{"compound": "monoclinic BeP2N4", "space_group": "P2_1/m, monoclinic", "method": "PBE", "bulk modulus K [GPa]": 193}